At the r²SCAN+rVV10 level, Au2Cs4HBr (P2/m, monoclinic) shows a principal EFG component V_zz at the H site of -0.007 ×10²¹ V/m², an EFG asymmetry parameter η at the H site of 0.18, a H quadrupolar coupling constant C_Q (absolute value) of 0.0005 MHz, a highest nuclear quadrupole resonance frequency of hydrogen of 0.0004 MHz, a principal EFG component V_zz at the Br site of 0.70 ×10²¹ V/m² and an EFG asymmetry parameter η at the Br site of 0.72.
According to r²SCAN shifted to the HSE06 gap, BaSr3O4 (Pm-3m) has a static index of refraction (electronic only) of 1.85, a high-frequency dielectric constant of 3.43, an optical constant n at 589 nm of 1.89, a constringence of 34, a direct absorption edge (α = 1 μm⁻¹) of 4.29 eV and a calculated optical absorption onset relative to E_g of 0.37 eV.